crystal & symmetry & system & expt. & theory & remark & valence band maximum below the vacuum level [eV] \\
\hline
GeSiO4 & P-421m & (001) surface, 5.6 Å film & - & revPBE & - & 7.83 \\
BiSbSe$_2$Te & R3m, no. 160 & nanosheet, 1L nanosheet & - & HSE06 & doubtful & 6.02 \\
ZnGaInO$_4$ & R3m, no. 160 & (11$\bar{2}$0) surface, 5.0 Å thin film & - & LDA & - & 6.19 \\
ordered InSe$_{0.5}$S$_{0.5}$ & R3m, no. 160 & nanosheet, 4-layer & - & PBE+D3(BJ) & doubtful & 5.89 \\
ilmenite-type MgGeO$_3$ & R$\bar{3}$, no. 148 & (0001) surface, 18.6 Å thin film & - & PBE & - & 5.78 \\
2H-MoTe$_2$ & P6$_3$/mmc, no. 194 & nanosheet, 2-layer & MoTe2 (P63/mmc): ionisation energy 4.9 eV ((0001) face, photoemission) & HSE06@PBE & - & 4.85 \\
zincblende InP & F$\bar{4}$3m, no. 216 & (110) surface, 4.2 Å thin film & ionisation energy 5.77 eV (single crystal, (110) face, 1x1 surface) & HSE06@PBE & - & 5.76 \\
sinoite (Si$_2$N$_2$O) & - & (010) surface, 5.5 Å thin film & - & PBE & - & 6.37 \\
PtS2 & P-3m1 & sheet, 5 layers & - & PBE+D3(BJ) & - & 5.23 \\
ZnCd$_2$S$_3$ & C2, no. 5 & (100) surface, 18.0 Å thin film & - & PBEsol & - & 6.01 \\
HfSe$_2$ & - & nanosheet & - & PBEsol & - & 5.62 \\
rutile HfO$_2$ & P4$_2$/mnm, no. 136 & (001) surface, 8.1 Å thin film & - & revPBE & - & 4.93 \\